Calculated properties

At the r2SCAN+D4 level, Ta2Se (space group P4/nmm) shows an elongation of the equilibrium morphology of 1, an equilibrium crystal shape (ECS) flatness of 7.16, a dominant facet family's share of the equilibrium crystal shape (ECS) area of 78 %, an average surface energy γ_avg of the Wulff particle of 0.50 J m-2, an E_form (5 nm NP) of -0.399 eV per atom and an equilibrium crystal shape (ECS) sphericity Ψ of 0.53. According to HSEsol, RbK15Bi8Cl40 (space group P1) has an E_f of -1.63 eV per atom. At the r2SCAN level, CaPtP (space group I41md) shows an E_f of -1.27 eV per atom. According to HSEsol, Ca7Ag16CuTe16 (space group Cm) has an E_f of -0.73 eV per atom. According to HSE06, AgInSnSe4 (space group I-4) has a theoretical minimum direct energy gap of 1.56 eV and a theoretical energy gap including spin-orbit interaction of 1.44 eV. When AgInSnSe4 (tetragonal) is measured, the band gap is 0.94 eV. According to r2SCAN+U, CuMg2V2O8 (space group P2_1/c) has a density ρ of 3.95 g/cc and a ΔE vs. competing phases of 8 meV/atom. According to r2SCAN, Mg15Hf48ZnN16 (space group Fmm2) has a modulus of rigidity of 79 GPa and a Young's modulus of 196 GPa. According to a search for hops corrected in HSE06 (with a learned potential, which alone relaxed some or all structures), In4Sn3O12 (space group P-1) (remark: here with no correction for the supercell's size) has a HSE06 migration energy for vacancy-mediated O diffusion along the most favorable pathway of 0.74 eV. According to r2SCANh, Tl2Hg3Te4 (space group C2/c) has an E_f of -0.29 eV per atom. At the the study of doping limits (r2SCAN, against HSE06's band edges) level, rhombohedral perovskite praseodymium orthoaluminate shows an n-type Fermi-level limit below E_C of 0.15 eV and a VBM-referenced Fermi energy at the hole-doping limit of 0.90 eV. According to r2SCAN, LiCeCu2P2 (space group P-3m1) has an E_f of -0.90 eV per atom. At the an estimate of Ce³⁺'s light (r2SCAN+U ΔSCF and a learned potential's force constants) level, Sr3Ge2B6O16 (space group P-1) shows an estimated Stokes shift of the Ce³⁺ emission of 0.40 eV and an estimated spectral width of each of the two luminescence bands of trivalent cerium at 300 K of 261 meV. According to r2SCAN, Ca7In3O2 (space group Cmmm) has an incompressibility of 50 GPa. According to r2SCAN, platinum(II) sulfate (space group C2/c) has a density ρ of 5.60 g/cc, a ΔE vs. competing phases of 25 meV/atom and an E_coh of 4.26 eV per atom. At the r2SCAN+rVV10 level, cobalt monotelluride (space group F-43m) shows a mean atomic volume of 25.7 Å³/atom. At the r2SCAN+D4 level, tetradymite (Bi14Te13S8) shows a magnetic moment of 0.00 μB per atom.